Simulation summary

With r2SCANh, we obtain for InNbO4 in P2/c an electronic contribution to the dielectric constant of 4.58, a lowest zone-center optical phonon frequency of 121 cm-1 and a top of the phonon spectrum at Γ with the LO–TO correction applied of 841 cm-1.
With r2SCANh, we obtain for HgSc2O4 in C2/m an electronic contribution to the dielectric constant of 4.79, a lowest zone-center optical phonon frequency of 30 cm-1 and a top of the phonon spectrum at Γ with the LO–TO correction applied of 755 cm-1.